Computed values

[DFT (LDA)] YSc₂N₃ [No. 12], uniaxially strained by -1.5% along [010]: longest center-to-vertex distance in the Sc coordination polyhedron = 2.295 Å, average lateral strain = 0.314 %
[DFT-PBE] ScB2N3 [Cm], +1.5% biaxial strain in the (001) plane: longest center-to-vertex distance in the Sc coordination polyhedron = 2.120 Å, ε⊥ (normal to the (001) plane) = -0.718 %
[DFT-PBE] ScTiN2 [Pmmn], +1% uniaxial strain along [010]: longest center-to-vertex distance in the Sc coordination polyhedron = 2.244 Å, average lateral strain = -0.183 %
[DFT-PBEsol] ScTi₃C₄ [No. 65], biaxial ε∥ = +3%, (010) plane: longest center-to-vertex distance in the Sc coordination polyhedron = 2.304 Å, ε⊥ (normal to the (010) plane) = -1.309 %
[DFT-PBE] ScPb₂NbO₆ [No. 25], biaxial ε∥ = -3%, (010) plane: longest center-to-vertex distance in the Sc coordination polyhedron = 2.194 Å, ε⊥ (normal to the (010) plane) = 2.199 %
[DFT-PBE] Sc2In2AlGaN6 [Pm], +1% biaxial strain in the (010) plane: longest center-to-vertex distance in the Sc coordination polyhedron = 2.388 Å, ε⊥ (normal to the (010) plane) = -0.502 %
[DFT-PBEsol] ScIn₂GaN₄ [No. 8], under 2.5 GPa pressure: longest center-to-vertex distance in the Sc coordination polyhedron = 2.122 Å, relative volume change = -1.618 %
[DFT-PBEsol] ScPb2TaO6 [Amm2]: longest center-to-vertex distance in the Sc coordination polyhedron = 2.130 Å